crystal	symmetry	system	method	remark	result	expt.
AlIr2Mn2	I4/mmm, no. 139	-	r2SCAN	-	shear modulus G 98 GPa; Young modulus 247 GPa	-
SrFeSi2O6	C2221	-	r2SCAN+U	-	formation enthalpy -2.9 eV/atom	-
Hf3MnV8	P-4m2, no. 115	-	r2SCAN	-	ρ_calc 8.60 g/cc; decomposition energy (negative if stable) 96 meV per atom; cohesive energy 4.93 eV/atom; electronic density of states at the Fermi level N(EF) 1.13 per eV per atom	-
AlMo3N5	C2/m, no. 12	-	r2SCAN	-	ρ_calc 7.05 g/cc; decomposition energy (negative if stable) 54 meV per atom; cohesive energy 5.68 eV/atom; electronic density of states at the Fermi level N(EF) 0.13 per eV per atom	-
Li4Be3O5	C2	(211) surface	r2SCAN	may be polar	γ_surf 0.8 J m-2	-
AlBa2MnN3	P2_1, no. 4	-	r2SCAN	-	formation enthalpy -0.8 eV/atom	-
InSeTeY	R3m, no. 160	-	rev-vdW-DF2	-	cell volume per atom 31 Å3/atom	-
FeHf2InO6	P6/mmm, no. 191	-	r2SCAN+U	the magnetic order is undecided	magnetic moment per atom 0.5 Bohr magnetons per atom	-
F2Na2OZn	Cmc2_1, no. 36	-	r2SCAN	-	calculated Eg 3.0 eV	-
HfO5V2	Cmcm, no. 63	-	r2SCAN+U+rVV10	-	calculated Eg 1.7 eV	-
H3O3Tl	R-3, no. 148	-	r2SCAN+rVV10	-	shear modulus G 28 GPa; Young modulus 75 GPa	-
FSb2W	C2/m, no. 12	-	r2SCAN+rVV10	-	ρ_calc 8.20 g/cc; decomposition energy (negative if stable) 86 meV per atom; cohesive energy 4.48 eV/atom; electronic density of states at the Fermi level N(EF) 0.36 per eV per atom	-
(310)-oriented Mn2OsTc surface	P4/mmm, no. 123	-	r2SCAN	-	work function Φ 4.1 eV	-
Na2Mg(CO3)2	R-3	-	HSE06	-	magnetic moment per atom 0.0 Bohr magnetons per atom	-
manganese(III) fluoride	C2/c, no. 15	gap: HSE06, wavelength: 589, thickness: 500	an independent-particle absorption spectrum (r2SCAN+U, shifted to HSE06's gap)	-	calculated optical absorption edge minus bandgap 0.01 eV; index of refraction at 589 nm 1.88; birefringence at a wavelength of 589 nm 0.240	-
Ge2MnNiTi2	Pmn2_1, no. 31	-	r2SCAN+rVV10	-	cell volume per atom 14 Å3/atom	-
CaNiSc2	P4/nmm, no. 129	-	r2SCAN	the magnetic order is undecided	magnetic moment per atom 0.3 Bohr magnetons per atom	-
As2SeZn4	R3m, no. 160	-	r2SCAN+rVV10	-	calculated Eg 0.0 eV	-
Be2CON2	R-3m	-	r2SCAN+rVV10	-	cell volume per atom 8 Å3/atom	-
Cs5F13TiZr	P3m1, no. 156	start: r²SCAN	GW (G0W0@r2SCAN)	-	calculated Eg 7.4 eV	-
alpha-iron disilicide	-	-	OFR2	-	magnetic moment per atom 0.0 Bohr magnetons per atom	-
(100)-oriented Bi3V surface	Pnma, no. 62	-	r2SCAN+rVV10	-	γ_surf 0.4 J m-2	-
SiB2	C2/m	no spin	r2SCAN	-	ρ_calc 2.40 g/cc; cohesive energy 5.69 eV/atom; electronic density of states at the Fermi level N(EF) 0.211 per eV per atom	-
Cu2OsZn3	Cmmm, no. 65	-	r2SCAN	-	ρ_calc 11.07 g/cc; decomposition energy (negative if stable) 135 meV per atom; cohesive energy 3.36 eV/atom; electronic density of states at the Fermi level N(EF) 0.21 per eV per atom	-
Ti2Se5	P-1	-	r2SCAN+rVV10	-	magnetic moment per atom 0.0 Bohr magnetons per atom	-
(111)-oriented dimanganese phosphide surface	Fm-3m, no. 225	-	r2SCAN	-	γ_surf 1.4 J m-2	-
Pa5SSe4	R-3m, no. 166	-	r2SCAN	-	bulk modulus K 100 GPa	-
H6MnNa2V	Fm-3m, no. 225	-	r2SCAN	-	magnetic moment per atom 0.0 Bohr magnetons per atom	-
Ag3HO8Se2	Cc, no. 9	-	r2SCAN	-	bulk modulus K 31 GPa	-
spinel zirconium(IV) nitride	-	-	HSE06	-	calculated minimum direct band gap 1.78 eV	Zr3N4 (cubic (c-Zr3N4), I-43d): band gap = 1.6 eV
AcAl8Fe4	I4/mmm, no. 139	-	r2SCAN	-	calculated Eg 0.0 eV	-
NiPt2Zn	P4/mmm, no. 123	double counting: fixed, kelvin: 600	PBEsol+DMFT at 600 K with a fixed double counting	-	magnetic-ion character at the poorer band edge in DMFT, set to 0 if gapless or if a wide band determines the gap 0.00 %	-